DFT results

r2SCAN+rVV10 run on patronite vanadium tetrasulphide (space group C2/c) finished: bulk modulus = 22 GPa
r²SCAN run on W11Pt (space group Pmma), no spin finished: calculated band gap = 0.00 eV